Computed values

[r2SCAN] Sr6MgIn5 (Immm): single-crystal elastic constant C13 = -0.9 GPa
[r2SCAN] Mg4Au5In (P4/mmm): single-crystal elastic constant C44 = 11.0 GPa
[r2SCAN+U+rVV10] Mn₃ZnO₁₀ (P1): single-crystal elastic constant C24 = 0.0 GPa, single-crystal elastic constant C25 = 1.4 GPa, single-crystal elastic constant C26 = 0.4 GPa, single-crystal elastic constant C34 = -0.2 GPa, single-crystal elastic constant C35 = 2.0 GPa, single-crystal elastic constant C36 = -1.4 GPa
[r2SCAN] CoMn₃Ti₂ (R3̄m): single-crystal elastic constant C12 = 5.8 GPa, single-crystal elastic constant C13 = 0.3 GPa
[r2SCAN] Sn₄AuPd₃Y₂ (P4̄m2): single-crystal elastic constant C44 = 12.5 GPa
[r2SCAN+rVV10] niobium triiodide (NbI₃) (C2/c): single-crystal elastic constant C11 = 24.3 GPa, single-crystal elastic constant C12 = 6.3 GPa, single-crystal elastic constant C13 = 6.5 GPa, single-crystal elastic constant C22 = 24.3 GPa, single-crystal elastic constant C23 = 6.2 GPa, single-crystal elastic constant C33 = 40.9 GPa
[r2SCAN] TaV6Mo2 (C2/m): single-crystal elastic constant C46 = -1.7 GPa
[r2SCAN] Cr2MnAl (Immm) (remark: elastically unstable): single-crystal elastic constant C11 = 144 GPa
[r2SCAN+rVV10] Ba2AsTe4 (P21/m): single-crystal elastic constant C46 = -0.5 GPa
[r2SCAN] V2CrMn (Fm-3m): single-crystal elastic constant C12 = 46.7 GPa, single-crystal elastic constant C44 = 39.4 GPa
[r2SCAN] Y2Ir4AlSn3 (P-4m2): single-crystal elastic constant C44 = 13.8 GPa
[r2SCAN+rVV10] VZrS₄ (C2/m): single-crystal elastic constant C44 = 37.9 GPa
[r2SCAN] Ir₄Mg₈Sr (I4/mmm): single-crystal elastic constant C33 = 149 GPa
[r2SCAN+rVV10] BaTeSe₃ (P2₁/c): single-crystal elastic constant C15 = 0.9 GPa, single-crystal elastic constant C35 = -0.3 GPa
[r2SCAN] Hf2VFe5B2 (P4/mbm): single-crystal elastic constant C33 = 469 GPa, single-crystal elastic constant C66 = 179 GPa
[r2SCAN] YMn3Ni2 (Amm2): single-crystal elastic constant C44 = 52.8 GPa, single-crystal elastic constant C55 = 62.6 GPa, single-crystal elastic constant C66 = 66.8 GPa